First-principles data

tetragonal CaAg2Ge2 (I4/mmm), [110] axis strained uniaxially by -2% / DFT-HSE06 / lowest optical phonon at the zone centre (negative if imaginary) 66.13 cm⁻¹
SiSe2 (Fdd2) / DFT-HSE06 / calculated smallest direct gap 3.237 eV